First-principles data

| crystal | symmetry | case | theory | result |
|---|---|---|---|---|
| Rh4InSe8 | F-43m | - | r²SCAN+D3(BJ)-ATM | DOS within ~0.4 eV of EF 0.535 states/eV per atom |
| orthorhombic Sr₂PbGe₂ | Cmmm, No. 65 | - | r2SCAN | formation enthalpy -0.64 eV per atom |
| monoclinic Ti₂Se | C2/m, No. 12 | (110) face, 9.8 Å film | r2SCAN | DOS within ~0.2 eV of EF 0.904 states/eV per atom |
| monoclinic Mg₅NiO₆ | C2/m, No. 12 | neutral O vacancy defect (site 1 of 2), 36-atom cell | PBEsol+DMFT | max. long-lived d moment (PM state) 1.899 μ_B; instantaneous d-shell moment (maximum over sites) 1.926 μ_B |
| trigonal Sc₃HfSn₂C₂ | P3m1, No. 156 | - | PBEsol | c33 212.2 GPa; c44 69.73 GPa; isotropic Poisson ratio (VRH) 0.217; longitudinal wave speed cL in a polycrystal 5.608 km s⁻¹; S-wave velocity of the polycrystalline material 3.370 km s⁻¹; θD^el 427.3 K |
| tetragonal Ti₂In₅ | P4/mbm, No. 127 | Tl-on-In substitution (site 1 of 2), 1 in 20 | r²SCAN-L | DOS within ~0.4 eV of EF 0.679 states/eV per atom |
| LiCaBi | Pnma | (001) surface, 12.6 Å film | PBEsol | IP 2.82 eV |
| monoclinic In₃GaAs₃Sb | Pm, No. 6 | Cd-on-In substitution (next to 2 As and 2 Sb), 1 in 12 | PBEsol | substitutional energy 0.51 eV |
| CaAg2ZnF8 | C2/m | (010) surface, 6.9 Å film | r2SCAN | surface energy σ 0.44 J/m² |
| Na3SmBr6 | R-3 | (11-20) surface, 7.4 Å film | MACE-MPA-0 (machine-learned potential) | surface energy σ 0.16 J/m² |
| HfTi2Si2 | P4/mbm | - | PBEsol | DOS within ~0.4 eV of EF 0.692 states/eV per atom |
| BaAlGeF | P4/nmm | (101) surface, 3.9 Å film | HSE06 | calculated min. direct gap 1.301 eV |